Simulation summary

DFT (r2SCAN) predicts that Ta$_{6}$C$_{5}$N (Amm2, orthorhombic) has a mean density of states in a window of roughly ±0.4 eV centred on E$_{F}$ of 0.435 states/eV per atom and an excess enthalpy over a mechanical mixture of P$\bar{6}$2m TaN and P$\bar{6}$2m TaC of -23.66 meV/atom.